First-principles data

formula, symmetry, method, density of states within about 0.4 eV of the Fermi level [states/eV per atom]
tetragonal ScNbGe, #139, BEEF-vdW, 0.874